* Zn2Al2InMnS8 (space group C2/m): r2SCAN meta-GGA avg. distance from In to its 6 NNs 2.574 Å, avg. distance from Al to its 6 NNs 2.429 Å